Simulation summary

Ag3ZnYBa [Cc] by r2SCAN -> Zn–neighbour distance averaged over the 3 closest atoms 2.651 angstrom, Ag–neighbour distance averaged over the 3 closest atoms 2.756 angstrom
Al2CdZnAs2O2 [P21] by HSE06 -> Zn–neighbour distance averaged over the 3 closest atoms 2.090 angstrom, Cd–neighbour distance averaged over the 3 closest atoms 2.341 angstrom
AgZn5Au2La4 [Fmm2] by r2SCAN -> Zn–neighbour distance averaged over the 3 closest atoms 2.657 angstrom
Sn2CdZnBa2 [C2/m] by r2SCAN -> Zn–neighbour distance averaged over the 3 closest atoms 2.724 angstrom, Cd–neighbour distance averaged over the 3 closest atoms 2.842 angstrom